rev-vdW-DF2 run on adsorbed TiCl4 on the aluminum-terminated (110) surface of Al3Ti already bearing 5.7 C2H5 per square nanometer, 1.4 nm² surface supercell finished: longest Ti–Cl bond in the adsorbed species = 2.19 Å
rev-vdW-DF2 run on Ti(CH3)Cl3 adsorbed on Al-terminated γ-TiAl(110) precovered with 3.7 CH3CH(CH2)CH3 per nm², 1.37 nm² cell (remark: the layer rearranges into a higher form than its reference, and a lower one may exist; may include a further rebuilding of the surface) finished: longest Ti–Cl bond in the adsorbed species = 2.44 Å